{"compound": "TaV2C2", "space_group": "R-3m", "method": "r2SCAN", "total DOS at the Fermi energy calculated with SOC [per eV per atom]": 0.48, "SOC-corrected cohesive energy [eV per atom]": 6.99}